DFT results

SiC (space group P63mc), recoiling Si atom, 4H polytype, on one of the polytype's inequivalent sites, bonded to 4 C, 192-atom cell at 0 K, kicked along [-0.2 -0.8 1 0.35], 54° from pointing at a bonded neighbour, on a line that passes 0.7 Å from the Si atom 4.3 Å ahead, one trajectory after a recoil of 67.5 eV
functional: r²SCAN
remark: not checked against measurements
stored energy of the relaxed damage: 17.93 eV

MgO (space group Fm-3m), recoiling Mg atom, bonded to 6 O, 184-atom cell at 0 K, kicked along [-0.1 0.11 -1], 8° from pointing at a bonded neighbour, on a line that passes 0.3 Å from the O atom 2.1 Å ahead, one trajectory after a recoil of 97.2 eV
functional: r²SCAN
remark: not checked against measurements
stored energy of the relaxed damage: 10.05 eV